Simulation summary

the U-Ir-Tl-In compound U₄Ir₄TlIn (P4/m, #83) ((001) plane strained biaxially by +1.5%) was studied in DFT (r2SCAN) (remark: doubtful), where its strain energy per atom equals 4.564 meV atom⁻¹ and its average in-plane stress (tensile positive) equals 2.343 GPa.
Zr3TiO8 (P-43m) (-2.4% biaxial strain in the (001) plane) was studied in rigid-ion Morse (force field), where its strain energy per atom equals 24.76 meV atom⁻¹ and its average in-plane stress (tensile positive) equals -15.63 GPa.
Within DFT (r2SCAN), a two-dimensional crystal of titanium(IV) sulfide (TiS₂) (strained +3% along both in-plane axes) is found to have a strain energy per atom of 17.44 meV atom⁻¹ and an average in-plane stress (tensile positive) of 2.775 N/m.
GaAl₃SbAs₃ (P3m1, #156) ((0001) plane strained biaxially by +1.2%) was studied in DFT (r2SCAN), where its strain energy per atom equals 3.335 meV atom⁻¹ and its average in-plane stress (tensile positive) equals 1.812 GPa.